Computed values

Compound  Space group  System  Theory  Remark  ΔEf [eV/atom]
hexagonal AgAu2Ge  #187  -  PBE  doubtful: it includes the strain energy of another functional's geometry  0.12
orthorhombic MgSnCdO3  #25  -  PBE  doubtful: it includes the strain energy of another functional's geometry  -1.50
rhombohedral Ta2LiNaO6  #155  -  r2SCAN  doubtful: it includes the strain energy of another functional's geometry  -2.93
trigonal Hg3SeTe2  #164  -  MACE-MPA-0 (machine-learned potential)  -  -0.04
hexagonal MgSnSe2  #187  -  r2SCAN  doubtful: it includes the strain energy of another functional's geometry  -0.72
Pd2RuPtSi8  Pmm2  -  PBE  -  -0.32
monoclinic AlGaNP  #6  -  PBEsol  -  -0.48
orthorhombic ZrGe3O8  #21  -  PBE  doubtful: it includes the strain energy of another functional's geometry  -1.85
L12 Pd3Au  -  -  PBEsol  -  -0.05
MgCu7O8  Pm  -  MACE-MPA-0 (machine-learned potential)  -  -0.82
tetragonal TaScBa2O6  #123  P4/mmm chemical order, 67% hetero-pairs  PBEsol  -  -3.31
trigonal TaHfN2  #164  -  PET-OMat-S (machine-learned potential)  -  -1.17